Calculated properties

## OsSbS in Fdd2
an optimally tuned hybrid (PBE-based, with a spin-orbit correction) results
calculated band gap indirectness (E_dir − Eg) from the optimally tuned hybrid: 0.21 eV

## chalcopyrite LGSe
an optimally tuned hybrid (PBE-based, with a spin-orbit correction) results
calculated band gap indirectness (E_dir − Eg) from the optimally tuned hybrid: 0.00 eV